Computed values

Formula  System  Method  Remark  log10 D (cm²/s) at 100 °C, q = +2  log10 D (cm²/s) at 200 °C, q = +2  log10 D (cm²/s) at 300 °C, q = +2  log10 D (cm²/s) at 400 °C, q = +2
missing oxygen atom in an amorphous InGaZnO4 network quenched at 3 K/ps  168-atom sample no. 2  DD-PBE0 + transition-state theory with r2SCAN prefactors  a learned potential made the glass; not checked against measurements; corrected for the glass's own relaxation  -21.9  -17.1  -13.9  -11.8